[PBEsol] ScTiNi (space group Pnma), (001) surface, 14.7 Å film: DOS near E_F (about ±0.2 eV) = 1.042 states/eV per atom